Simulation summary

r2SCAN predicts that interstitial N at the core of the pure-edge Lomer dislocation with Si core atoms in carborundum (SiC) (F-43m, cubic) (Burgers vector 1/2⟨110⟩, line along ⟨110⟩, glide plane (001), core structure: 5/7 ring, one defect per 12.3 Å of line) (remark: not checked against measurements; the crystal between the cell's cores is strongly sheared) has a transition level above the bulk valence band (+3/0, at the core) of 0.69 eV, a transition level above the bulk valence band (0/-1, at the core) of 1.38 eV, a transition level above the bulk valence band (+3/+1, in the bulk) of 0.54 eV and a transition level above the bulk valence band (+1/0, in the bulk) of 0.74 eV.